Simulation summary

compound & system & theory & remark & result \\
\hline
first transition state in the aqueous cleavage of the Ge-O bond of Ge(OH)3-OSiH3 (a cluster model of SiGe's oxide) by H3PO4 & 6 further explicit waters, etchant at 1 mol/L, associative path; at this point: Ge-O forms & B3LYP-D4/C-PCM & - & distance between the central Ge and the leaving O 1.790 Å; magnitude of the imaginary frequency ν‡ 65 1/cm; d(Ge–O) of the forming bond 2.532 Å; entering group–reaction centre–leaving group angle 82 degrees \\
amorphous In-Ga-Zn oxide (In:Ga:Zn = 1:1:2) & O atom (bonded to 1 In, 2 Ga and 1 Zn; 3.36 Å from the defect) at an O vacancy (charge +2; the missing O was bonded to 4 Zn; nearest metals Zn at 2.2 Å, Zn at 2.5 Å, Zn at 2.6 Å, Ga at 3.3 Å and Ga at 3.6 Å) & HSE06 on r²SCAN geometries & such values missed their lab check; a learned potential made the glass & ¹⁷O C_Q 2.18 MHz \\